Calculated properties

a free-standing (111) film of 5 cation layers cut from polar orthorhombic (Pca21) ZrO2, polar axis c, with 4 × (O added as a peroxide) on each face per 46 Å² cell | r²SCAN+rVV10 (remark: not checked against measurements) | effective coordination number in cation layer 1 (counted from the polarization's positive face): 7.5 | effective coordination number in cation layer 2 (counted from the polarization's positive face): 6.4 | effective coordination number in cation layer 3 (counted from the polarization's positive face): 6.5 | effective coordination number in cation layer 4 (counted from the polarization's positive face): 6.3 | effective coordination number in cation layer 5 (counted from the polarization's positive face): 7.3
SiH3F* dissociation to SiH3* + F* on the CoSi(100) surface exposing both Co and Si | r²SCAN+rVV10//rev-vdW-DF2 (remark: the same calculation in rev-vdW-DF2 missed its lab check; the saddle has no imaginary mode on a rigid slab; it probably has a faster way to split; the slab's lower magnetic state isn't used) | activation barrier from the adsorbed reactant: 0.26 eV | energy of the transition state relative to the gas-phase reactant: -1.11 eV
CH3CH2O adsorbed on Co(0001) | RPBE//rev-vdW-DF2 (remark: the same calculation in rev-vdW-DF2 missed its lab check) | formation energy (against CH4(g), H2O(g) and H2(g)): 1.83 eV
Si0.5Ge0.5(100)-(2×1), with one H on each dimer atom, after replacing 3.3 H per nm² by Cl, reaction H(surface) + HCl(g) → Cl(surface) + H2(g), 1.23 nm² surface cell | r²SCAN+rVV10 (remark: this method missed its lab check on metals; one random arrangement of the alloy) | mean reaction energy (from zero up to this coverage): -0.85 eV | mean reaction energy (from 1.6 per nm² up to this coverage): -0.84 eV
Ru(EtCp)(dmpd) adsorbed on Ru(0001) precovered with 5.0 O per nm², 1.59 nm² cell, dmpd: 2,4-dimethylpentadienyl | rev-vdW-DF2 | net Bader charge on the adsorbate: 0.36 e | work function change on adsorption: -1.40 eV | highest harmonic wavenumber of the adsorbate: 3146 cm-1
gaseous cyclohexanone | ωB97M-V without VV10//ωB97X-D3(BJ) | dipole moment: 3.39 D | mean static electronic polarizability: 10.9 Å³
InGaZnO4 (amorphous, quench rate = 3 K/ps), Ga atom (bonded to 4 O; to 5 O without the defect; 2.10 Å from the defect) at an O vacancy (charge 0; the missing O was bonded to 2 Ga and 1 Zn; nearest metals Ga at 1.4 Å, Zn at 1.4 Å, Ga at 2.1 Å, Zn at 3.5 Å and Zn at 3.6 Å) | DFT (r2SCAN) (remark: such values missed their lab check; a learned potential made the glass) | quadrupole coupling C_Q of ⁷¹Ga: -24.5 MHz | field-gradient asymmetry η: 0.40
β-Si3N4, point defect Y_Si, net magnetization 1 μB (q = 0), 0 μB (q = -1) | HISS + one-dimensional multiphonon theory with HSE06 coupling (remark: from an extrapolated curve; near or past the s-wave limit, so it only shows fast capture; such values missed their lab check badly, and real capture can be far faster) | direct multiphonon capture cross-section at 300 K (hole capture at charge -1): 8e-14 cm²
aqueous half-reaction [Cu(OH)(H2O)5]²⁺ + e⁻ ⇌ [Cu(OH)(H2O)5]⁺ | PBE0-D3(BJ)/SMD//B3LYP-D4 with no outer waters and a literature proton hydration energy (remark: the same calculation in ωB97M-V/SMD missed its lab check; the method's mean absolute error on like measurements is 0.38 V; a ligand is largely a radical, so the oxidation state is only formal) | standard reduction potential vs SHE: 2.43 V
wurtzite GaN (P63mc), Ag on Ga's site, charge -2, no free-carrier scattering, 1e20 defects/cm³, averaged over directions | PBEsol (partly with r²SCAN force constants) + T-matrix and Boltzmann transport (remark: the same calculation in r2SCAN missed its lab check on dopants that give free carriers; the defect's scattering is probably a little low) | reduction of the lattice thermal conductivity at 300 K: 61 % | added thermal resistivity at 300 K: 6.9 m K/kW
phosphosilicate glass with one P to eight Si (modelled as Si32P4O74), one Cl2 molecule, at one cell's bottleneck, in a ring of 8 Si, 1 P and 9 O atoms, centred 2.17 Å from the nearest atom of the undisturbed glass, closest contact Cl to O 2.72 Å | r²SCAN on r²SCAN+rVV10 geometries (remark: not checked against measurements; the glass is a bond-switching model) | barrier to permeation (highest point of the easiest path through the glass, relative to the free gas): 1.63 eV | barrier to diffusion (highest point of the easiest path through the glass, relative to the lowest site): 1.62 eV
CHNH* dissociation to HCN* + H* on the Ti5Si3(0001) surface exposing both Si and Ti | RPBE//rev-vdW-DF2 (remark: its magnetic state may differ from rev-vdW-DF2's; the program warned about an electronic state) | activation barrier from the adsorbed reactant: 0.80 eV
Al(CH3)2Cl2* + Cu* -> Al(CH3)Cl2* + Cu(CH3)* step on the Al-terminated θ-CuAl2(001) slab | harmonic transition-state theory on optB88-vdW//rev-vdW-DF2 (remark: the same calculation in rev-vdW-DF2 missed its lab check on barriers; the surface itself rearranges) | log10 of the forward rate constant in s⁻¹ (200 °C, per site at unit coverages): 2.3 | log10 of the forward rate constant in s⁻¹ (300 °C, per site at unit coverages): 4.1 | log10 of the forward rate constant in s⁻¹ (400 °C, per site at unit coverages): 5.4 | log10 of the backward rate constant in s⁻¹ (300 °C, per site at unit coverages): 3.3
hydroxyl-covered (0001) face of alpha-Al2O3 bearing 15.3 bridged OH groups per square nanometre, S atom (in CH3O3S, which has no bond to the surface; bonded to 3 O and C; accepting an H bond from O) of reacted MeSO3H (split into CH3O3S (with no bond to the surface) and H (on O)), surface concentration Γ = 0.73 nm⁻² | r²SCAN on r²SCAN+rVV10 geometries (remark: other products may be lower) | Bader charge of S (ground state): 3.24 e | Bader charge of S (with the core hole, counting its charge): 2.39 e | adsorbate's gain of Bader electrons with the core hole (which overstates the charge transfer): 0.09
the reaction MoF5* + Si* → MoF4* + SiF* on Mo(110) | rev-vdW-DF2 (remark: this method puts whole depositions too far uphill) | reaction energy (each species adsorbed separately): -0.85 eV
α-MoTe2, point defect Ti_Mo, growth conditions chosen to minimise the dopant's formation energy, chemical potentials of -2.5 eV (Ti) and -0.92 eV (Mo) referenced to the elements | r²SCAN+rVV10 with HSE06 band edges (remark: not checked against measurements) | formation energy with Fermi level at valence band top (charge 0): 0.91 eV | formation energy with Fermi level at valence band top (charge -1): 1.34 eV | formation energy with Fermi level at valence band top (charge -2): 2.07 eV | formation energy with Fermi level in mid gap: 0.75 eV